Simulation summary

bare (110) face of tungsten, reaction HfCp2Cl2 → Hf(C5H5)2Cl* + Cl* (HfCp2Cl2 = dichlorobis(cyclopentadienyl)hafnium) at a full inhibitor layer of acetic acid (bound by AcOH → C2H3O2* + ½ H2; 7.4 per nm²), less one molecule per cell,, supercell area of 1.48 nm² by optB88-vdW//r2SCAN+rVV10 (remark: not checked against measurements; from a constrained structure, not a true saddle; the inhibitors move aside, over an unknown barrier) -> apparent activation energy relative to the separated reactants 1.39 eV, activation barrier relative to the adsorbed state 1.95 eV
non-crystalline SiO2 with 4.1 surface OH groups per square nanometer, reaction O-H* + MoCl5 → O-MoCl4* + HCl at a full inhibitor layer of pinacolborane (bound by HBpin + H* → BC6H12O2* + H2; 2.8 per nm²), less one molecule per cell,, supercell area of 1.45 nm² by optB88-vdW//r2SCAN+rVV10 (remark: not checked against measurements; one patch of a glass that a learned potential made; the slab has a lower form) -> apparent activation energy relative to the separated reactants 0.17 eV, activation barrier relative to the adsorbed state 1.15 eV, increase in TS energy caused by the inhibitor, relative to the uninhibited surface, each at its best site 0.79 eV, ΔE, separated reactants → adsorbed products -0.25 eV, reaction energy including product desorption, relative to the separated reactants 0.21 eV
bare (0001) face of ruthenium, reaction Hf(MeCp)2Me(OMe) → C14H19HfO* + H* (by C-H scission; Hf(MeCp)2Me(OMe) = methoxo(methyl)bis(methylcyclopentadienyl)hafnium) at a full inhibitor layer of acetic acid (bound by AcOH → C2H3O2* + ½ H2; 7.6 per nm²), less one molecule per cell,, supercell area of 1.57 nm² by r2SCAN+rVV10 (remark: not checked against measurements) -> apparent activation energy relative to the separated reactants 1.32 eV, activation barrier relative to the adsorbed state 1.94 eV, increase in TS energy caused by the inhibitor, relative to the uninhibited surface, each at its best site 3.64 eV
a-Si3N4 with an areal density of 4.3 per nm² for NH2 and 4.3 per nm² for NH, reaction [C5H7O2]* + HfCp2Cl2 → Cl* + [C5H7O2]Hf(C5H5)2Cl (HfCp2Cl2 = dichlorobis(cyclopentadienyl)hafnium) at a full inhibitor layer of acetylacetone (enol) (bound by Hacac + NH2* → C5H7O2* + NH3; 3.4 per nm²), supercell area of 1.16 nm² by rev-vdW-DF2//r2SCAN+rVV10 (remark: not checked against measurements; from a constrained structure, not a true saddle; its edge-sharing tetrahedra may be unusually reactive; one patch of a glass that a learned potential made; the slab has a lower form) -> apparent activation energy relative to the separated reactants 4.99 eV, activation barrier relative to the adsorbed state 5.68 eV